First-principles data

cubic cadmium selenide (110)/cubic cesium hydride (110) heterostructure, fit 3
functional: r2SCAN+rVV10 with HSE06 band edges
valence band offset Ev(CdSe) − Ev(CsH): 0.460 eV
conduction band offset Ec(CdSe) − Ec(CsH): -1.37 eV

cubic cesium lead chloride (110)/cubic zinc selenide (110) heterostructure
functional: r2SCAN+rVV10 with HSE06 band edges
valence band offset Ev(CsPbCl3) − Ev(ZnSe): -0.0867 eV
conduction band offset Ec(CsPbCl3) − Ec(ZnSe): -0.876 eV

t-ZrO2(100)/monoclinic zirconium trisulfide (001) heterostructure
functional: r2SCAN+rVV10 with HSE06 band edges
valence band offset Ev(ZrO2) − Ev(ZrS3): 0.279 eV
conduction band offset Ec(ZrO2) − Ec(ZrS3): 4.01 eV

monoclinic InGa3N4(010) [wurtzite (11-20)]/orthorhombic AlInN2(100) [wurtzite (11-20)] heterostructure
functional: r2SCAN+rVV10 with HSE06 band edges
valence band offset Ev(InGa3N4) − Ev(AlInN2): 0.295 eV
conduction band offset Ec(InGa3N4) − Ec(AlInN2): -0.0326 eV

P31c Si3N4(10-10) on I41/a SrWO4(001)
functional: r2SCAN+rVV10 with HSE06 band edges
valence band offset Ev(Si3N4) − Ev(SrWO4): 2.85 eV
conduction band offset Ec(Si3N4) − Ec(SrWO4): 3.04 eV

cubic lanthanum aluminate (110)/orthorhombic disilicon dinitride oxide (110) heterostructure
functional: r2SCAN+rVV10 with HSE06 band edges
valence band offset Ev(LaAlO3) − Ev(Si2N2O): -0.758 eV
conduction band offset Ec(LaAlO3) − Ec(Si2N2O): -2.54 eV

sulvanite-type copper vanadium selenide (110)/orthorhombic Na2PtO2(001) heterostructure
functional: r2SCAN+rVV10 with HSE06 band edges
valence band offset Ev(Cu3VSe4) − Ev(Na2PtO2): -0.663 eV
conduction band offset Ec(Cu3VSe4) − Ec(Na2PtO2): -2.15 eV

I41/a ZrGeO4(001) on Pa-3 MgTe2(100)
functional: r2SCAN+rVV10 with HSE06 band edges
valence band offset Ev(ZrGeO4) − Ev(MgTe2): -3.88 eV
conduction band offset Ec(ZrGeO4) − Ec(MgTe2): 0.195 eV

P63mc AlN(11-20) on Fdd2 PdF4(100)
functional: r2SCAN+rVV10 with HSE06 band edges
valence band offset Ev(AlN) − Ev(PdF4): 0.349 eV
conduction band offset Ec(AlN) − Ec(PdF4): 3.04 eV

hexagonal yttrium fluorosulfide (0001)/trigonal lanthanum oxide (0001) heterostructure
functional: r2SCAN+rVV10 with HSE06 band edges
valence band offset Ev(YSF) − Ev(La2O3): 0.421 eV
conduction band offset Ec(YSF) − Ec(La2O3): -1.32 eV

tetragonal Ba2ZnN2(101)/tetragonal tin dioxide (110) heterostructure
functional: r2SCAN+rVV10 with HSE06 band edges
valence band offset Ev(Ba2ZnN2) − Ev(SnO2): 2.96 eV
conduction band offset Ec(Ba2ZnN2) − Ec(SnO2): 1.29 eV

Pnma LaScO3(100) on I-42d CuBSe2(101)
functional: r2SCAN+rVV10 with HSE06 band edges
valence band offset Ev(LaScO3) − Ev(CuBSe2): -2.63 eV
conduction band offset Ec(LaScO3) − Ec(CuBSe2): 0.866 eV